Simulation summary

1. bare wurtzite ZnO(10-10), recoil ejection of O from the surface, kick 25° from the outward normal at a random open azimuth to the O atom, which has 3 O-Zn bonds to the surface and is outermost, 1.34 nm² cell at 0 K, one trajectory after a recoil of 7.89 eV: r2SCAN molecular dynamics restoring force F acting on the recoiling O atom at 6.59 fs 2.68 eV/Å, restoring force F acting on the recoiling O atom at 12.87 fs 4.07 eV/Å, restoring force F acting on the recoiling O atom at 20.38 fs 2.96 eV/Å, restoring force F acting on the recoiling O atom at 32.36 fs 1.56 eV/Å, restoring force F acting on the recoiling O atom at 46.27 fs 0.92 eV/Å, restoring force F acting on the recoiling O atom at 64.04 fs 0.35 eV/Å
2. non-crystalline HfO$_{2}$ carrying OH at 6.7 nm⁻², recoil ejection of O from the surface, kick along the outward normal to the O atom, which has 3 O-Hf bonds to the surface and lies 3.17 Å below the highest atom, 1.19 nm² cell at 0 K, one trajectory after a recoil of 12.65 eV: r2SCAN molecular dynamics (remark: a learned potential made the glass) restoring force F acting on the recoiling O atom at 4.44 fs 4.43 eV/Å, restoring force F acting on the recoiling O atom at 9.31 fs 5.58 eV/Å, restoring force F acting on the recoiling O atom at 14.03 fs 4.80 eV/Å, restoring force F acting on the recoiling O atom at 20.72 fs 2.25 eV/Å, restoring force F acting on the recoiling O atom at 28.37 fs 1.42 eV/Å, restoring force F acting on the recoiling O atom at 35.28 fs 0.90 eV/Å
3. bare bixbyite Y2O3(111), recoil ejection of O from the surface, kick along the outward normal to the O atom, which has 3 O-Y bonds to the surface and is outermost, 1.94 nm² cell at 0 K, one trajectory after a recoil of 10.19 eV: r2SCAN molecular dynamics restoring force F acting on the recoiling O atom at 55.73 fs 0.42 eV/Å, restoring force F acting on the recoiling O atom at 69.08 fs 0.23 eV/Å
4. amorphous Al$_{2}$O$_{3}$ with fluorine, reconstructed, recoil ejection of O from the surface, kick along the outward normal to the O atom, which has 3 O-Al bonds to the surface and lies 1.41 Å below the highest atom, 1.11 nm² cell at 0 K, one trajectory after a recoil of 12.66 eV: r2SCAN molecular dynamics (remark: a learned potential made the glass) restoring force F acting on the recoiling O atom at 4.42 fs 4.32 eV/Å, restoring force F acting on the recoiling O atom at 9.28 fs 7.31 eV/Å, restoring force F acting on the recoiling O atom at 14.21 fs 7.13 eV/Å, restoring force F acting on the recoiling O atom at 22.33 fs 1.65 eV/Å, restoring force F acting on the recoiling O atom at 32.73 fs 1.26 eV/Å, restoring force F acting on the recoiling O atom at 44.97 fs 0.70 eV/Å